Computed values

encounter complex in the gas-phase protolytic reaction of TaCl5 with H2O2 yielding Ta(OOH)Cl4 and HCl, in the singlet electronic state / ωB97X-D3(BJ) / entropy change from the isolated reactants at 298 K and 1 bar -151.9 J/(mol K) / Hirshfeld fragment charge (first reactant) -0.16 e
the reactant complex of the gas-phase reaction HfI4 + Si(OH)2(OSiH3)2 → Hf(OSi(OH)(OSiH3)2)I3 + HI, singlet; second reactant: a molecular model of a geminal silanol; surface modeled: silica / ωB97X-D3(BJ) / entropy change from the isolated reactants at 298 K and 1 bar -215.8 J/(mol K) / additional inter-reactant Hf–O bond distance 2.32 Å / Mayer bond order (MBO) of the additional Hf–O bond linking the reactants 0.29 / Hirshfeld fragment charge (first reactant) -0.21 e
product complex of the gas-phase ligand exchange Mo(CH2CHCH2)Cp(CO)2 + Si2H6 → MoHCp(CO)2 + CH2CHCH2SiH2SiH3, in the singlet electronic state / ωB97X-D3(BJ) / entropy change from the isolated reactants at 298 K and 1 bar -151.1 J/(mol K) / additional inter-reactant Mo–Si bond distance 2.54 Å / Mayer bond order (MBO) of the additional Mo–Si bond linking the reactants 0.63 / additional inter-reactant Mo–H bond distance 1.72 Å / Mayer bond order (MBO) of the additional Mo–H bond linking the reactants 0.52 / length of the shorter additional bond between the reactants (C-H) 1.92 Å
reactant complex of the gas-phase reaction HfCpCl3 + Si(OH)(NH2)3 → Hf(OSi(NH2)3)Cl3 + CpH, singlet; second reactant: a molecular model of a silanol on nitride; surface modeled: silicon nitride / ωB97X-D3(BJ) / entropy change from the isolated reactants at 298 K and 1 bar -220.3 J/(mol K) / additional inter-reactant Hf–N bond distance 2.37 Å / Mayer bond order (MBO) of the additional Hf–N bond linking the reactants 0.42 / Hirshfeld fragment charge (first reactant) -0.33 e